Compound & System & Method & Remark & Activation energy of the forward reaction [eV] & Reverse activation energy [eV] \\
\hline
•Si≡C_3 centre near the polar-face 4H-SiC/SiO$_{2}$ interface & 0.8 Å into the 4H-SiC from interface 1, the Si face, (0001), of 4H-SiC against SiO2, total charge 0, reaction: Si-H + NH3 → Si-NH2 + H2 & RPBE & one path at one site in one model; the bonds that change differ from those named; a higher saddle may be missing; not checked against measurements & 1.88 & 1.83 \\
a Si dangling bond (backed by two O and one Si) near the interface of SiO2 on Si(001) (model 2) & 0.9 Å into the amorphous SiO2 from interface 1, total charge 0, reaction: Si-H → bare Si + H on a nearby anion & r2SCAN & one path at one site in one model; a route with other bond changes is lower; the same calculation in HSE06 missed its lab check & 3.53 & 0.92 \\